Computed values

single manganese atom substituted into the iridium lattice 3.8 Å beneath the (100) face | RPBE on rescaled rev-vdW-DF2 geometries (remark: the same calculation in rev-vdW-DF2 missed its lab check on pure metals; the real surface reconstructs, unlike this one) | E_f(Mn_Ir) referenced to a free Mn atom and solid Ir -3.81 eV
an adlayer of CN on Co/Si-terminated CoSi(100), 1.17 nm² cell | RPBE//rev-vdW-DF2 (remark: not checked against measurements; the surface itself rearranges; at best metastable in rev-vdW-DF2; lies above a mixture of thinner and denser layers in rev-vdW-DF2) | Ē_f per adsorbate (θ = 10.2 nm⁻², zero of energy: CH4(g), NH3(g), H2(g)) 3.46 eV
gas-phase dissociation Ti(NEtMe) → Ti + NEtMe | r2SCAN-D4//ωB97X-D3(BJ) (remark: not checked against measurements; a ground state's spin is unsure) | bond dissociation energy at 0 K 3.46 eV
gaseous c-C3F6, name: hexafluorocyclopropane | r2SCAN-D4//ωB97X-D3(BJ) (remark: not checked against measurements) | adiabatic ionization energy (rearranged cation) 9.54 eV | vertical photodetachment energy of the anion 1.99 eV
interstitial H in a stack of monoclinic HfO2(010) between W(110) electrodes with 5.6 more O per nm², 3.3 Å deep in the electrode from interface 1, areal density 9.4×10¹³ cm⁻² | DFT-r2SCAN (remark: one site in one model; not checked against measurements) | E_f at the electrode's EF (H2 molecule reference) 0.80 eV
thermal ALD of NiSi2 on Si-terminated NiSi2(111) using Ni(CO)4 and then SiH3N(CH3)2, doses: 10 Pa for 2 s then 100 Pa for 10 s, with 5 s purges | a mean-field microkinetic model on optB88-vdW//rev-vdW-DF2 (worse than guessing on published processes) (remark: this model missed its lab check; growth from the precursor alone may be false; the model has no sink for the precursor's carbon, so any that stays limits growth) | low-temperature edge of the ALD window for temperatures scanned from 50 to 400 °C 225 °C
perovskite cell of 8 SrTiO3 units with 4 of its strontium atoms replaced by calcium, one quasi-random cell, (001) film at -1% biaxial strain, space group Pm | r2SCAN+rVV10 (remark: not checked against measurements; for one orientation of the dopants) | largest O displacement magnitude u_max from ideal positions 0.39 Å
tantalum monocarbide (space group Fm-3m), Li diffusion by exchange with a vacancy, on the Ta sublattice, in a pair with one Ta vacancy | optB86b-vdW on r2SCAN geometries (remark: the same calculation in r2SCAN missed its lab check; the lowest pair isn't fully relaxed; may not be converged with the cell's size) | extrinsic diffusion activation energy (fixed vacancy concentration) 4.94 eV
B1-phase GaN with Mg occupying 25% and Si occupying 25% of cation sites, fully relaxed, single Ga24Mg12Si12N48 SQS | r2SCAN+rVV10 (remark: not checked against measurements) | lattice constant a 4.166 Å
electron-impact ion-pair formation from gas-phase GeH3Br giving GeH3⁺ and Br⁻ | ωB97M-V//ωB97X-D3(BJ) (remark: not checked against measurements) | thermodynamic threshold (T = 0 K) 8.09 eV
hydroxylated monoclinic HfO2(-111) with 2.3×10¹⁴ cm⁻² terminal and 2.3×10¹⁴ cm⁻² bridging OH groups, reaction O-H* + O-Hf(C5H5)(NMe2)2* → (O)2Hf(C5H5)(NMe2)* + HNMe2 (later ligand exchange; following O-H* + HfCp(NMe2)3 → O-Hf(C5H5)(NMe2)2* + HNMe2; the grafted Hf is bonded to two O of the surface), periodic surface cell, 1.31 nm² | transition-state theory on RPBE//r2SCAN+rVV10 (remark: r2SCAN+rVV10 missed its lab check on barriers; a higher saddle may lie on the way) | log₁₀ of the first-order rate constant for barrier crossing at 100 °C, in s⁻¹ 10.2 | log₁₀ of the first-order rate constant for barrier crossing at 200 °C, in s⁻¹ 10.9 | log₁₀ of the first-order rate constant for barrier crossing at 300 °C, in s⁻¹ 11.4 | log₁₀ of the first-order rate constant for barrier crossing at 400 °C, in s⁻¹ 11.7
Si(110):F (1 F per top Si), etch step (*Si)(*SiF)2SiF + MeOH(g) → (*Si)(*SiF)2Si(OCH3) + HF(g) (MeOH replacing F), supercell cross-section 1.25 nm² | r2SCAN+rVV10 | bond length d_Si–O in the product for the bond formed in the reaction 1.64 Å
the reaction HCOOH* + F* → HCOO* + HF* on Mo(111) | r2SCAN+rVV10//rev-vdW-DF2 (remark: the same calculation in rev-vdW-DF2 missed its lab check) | reaction barrier referenced to the separately adsorbed reactants 0.45 eV
ruthenium metal (space group P63/mmc), vacancy-mediated jump of one Mg solute atom into an adjacent vacant Ru site, jump vector (0.33, 0.67, 0.5) in fractional coordinates, jump length 2.64 Å | RPBE + a wind-force scattering model (remark: the same calculation in r2SCAN missed its lab check; its sign is often wrong in transition metals) | wind effective charge–resistivity product K for current along the hop direction (negative if the atom is pushed with the electrons) 43 micro-ohm cm
bare W(110), reaction Hf(MeCp)2Me(OMe) → Hf(MeCp)2(OMe)* + Me* (Hf(MeCp)2Me(OMe) = methoxo(methyl)bis(methylcyclopentadienyl)hafnium) at a full inhibitor layer of bis(dimethylamino)dimethylsilane (bound by SiMe2(NMe2)2 → SiC4H12N* + C2H6N*; 1.3 per nm²), 1.48 nm² cell | optB88-vdW//r2SCAN+rVV10 (remark: not checked against measurements; an unconfirmed saddle; the inhibitors move aside, over an unknown barrier) | ΔE‡ relative to the separated reactants 1.47 eV | activation barrier from the adsorbed state 2.44 eV | increase in TS energy caused by the inhibitor, relative to the uninhibited surface, each at its best site 3.88 eV
TiN (100), bare, reaction MoOCl4 → MoOCl3* + Cl* at a full inhibitor layer of pyridine (bound by pyridine → C5H4N* + ½ H2; 4.5 per nm²), less one molecule per cell,, 1.78 nm² slab cell, gas phase at 10 Pa | transition-state theory on optB88-vdW//r2SCAN+rVV10 (remark: not checked against measurements; no saddle was found; the products lie above the transition state; with estimated vibrations) | log10(forward TOF / s⁻¹) at 400 °C, without the back reaction 4.1